DFT results

TlHCO2 (space group #63) by r²SCAN -> ρ_calc 5.45 g/cm^3, E_hull (compound itself excluded from the hull) 123 meV atom⁻¹, E_coh 4.47 eV/atom
Zn2RbAs2H (space group #156) by r²SCAN -> ρ_calc 4.62 g/cm^3
Pb2TeI2 (space group #156) by vdW-DF3-opt2 -> ρ_calc 6.78 g/cm^3, E_hull (compound itself excluded from the hull) 28 meV atom⁻¹
CaSr2C3S (space group #4) by BEEF-vdW -> ρ_calc 3.33 g/cm^3